First-principles data

HSE06+D3(BJ) run on Si3GeS4 (Cm) finished: electron effective mass = 0.28 electron masses
r2SCAN+D3(BJ) run on trigonal Hg₃Mg₆SeS₅Te₃ (P31m) finished: electron effective mass = 0.14 electron masses
MS0 run on trigonal Ge₂Bi₂Se₅ (P3̄m1) finished: electron effective mass = 0.16 electron masses
r2SCAN+D3(BJ) run on WMoS3Se (C2/m), sheet, 2 layers finished: electron effective mass = 0.46 electron masses
GAM run on orthorhombic PtOF₂ (Pca2₁), 2D form, 2L finished: electron effective mass = 1.85 electron masses
r2SCAN+D3(BJ) run on monoclinic InSb₃Se₂Te₄ (Pm) (remark: doubtful) finished: electron effective mass = 0.25 electron masses
DFT (r2SCAN) run on Cd3MgS3Se (Pmm2) finished: electron effective mass = 0.18 electron masses
rVV10 run on trigonal Hf₂SnS₆ (P3̄1m), 2D form, 2L finished: electron effective mass = 0.40 electron masses
r2SCAN+D3(BJ)-ATM run on Ti2Pt2S6TeSe (P1) (remark: doubtful) finished: electron effective mass = 0.44 electron masses
DFT (r2SCAN) run on orthorhombic CaMg₂CdTe₃Se (Immm) finished: electron effective mass = 0.25 electron masses
HSE03 run on rhombohedral MgCd₂Zn₂Se₅ (R3m) finished: electron effective mass = 0.13 electron masses
SCAN+rVV10 run on trigonal RaCoO₆At (P312) finished: electron effective mass = 0.90 electron masses
HSE06+D3(BJ) run on monoclinic RhTeCl (C2/m), 2D form, 1L nanosheet finished: electron effective mass = 0.42 electron masses
DFT-PBEsol run on monoclinic Cu₂AlGaTe₄ (C2) (remark: doubtful: the result may have an error that comes from the set-up or the analysis) finished: electron effective mass = 0.11 electron masses
rSCAN run on RbCdSbBr2Cl4 (C2) (remark: doubtful) finished: electron effective mass = 1.31 electron masses
hybrid DFT (HSE06) run on monoclinic Mg₂ZnAl₃Sb₃Te₃ (Cm) (remark: doubtful) finished: electron effective mass = 0.12 electron masses
hybrid DFT (HSE06) run on hexagonal PbAt₂ (P6₃mc), 2D form, 4L finished: electron effective mass = 0.18 electron masses
DFT-PBEsol run on InAlSe2 (P-1) (remark: doubtful) finished: electron effective mass = 0.27 electron masses
DFT-PBEsol run on tetragonal CsLiCdSe₂ (I4̄m2) finished: electron effective mass = 0.18 electron masses
DFT-PBEsol run on cubic NaBa₄Ta₃O₁₂ (Im3̄m) finished: electron effective mass = 0.76 electron masses
BEEF-vdW run on monoclinic Si₂OSe₃ (C2/m) finished: electron effective mass = 0.89 electron masses
DFT-PBEsol run on tetragonal MgLa₂SiO₆ (I4/m) finished: electron effective mass = 0.57 electron masses
DFT (LDA) run on monoclinic Li₃Al₂GaO₆ (Cm) finished: electron effective mass = 0.38 electron masses
r2SCAN+SOC run on monoclinic W₂S₃Te (C2/m) finished: electron effective mass = 0.56 electron masses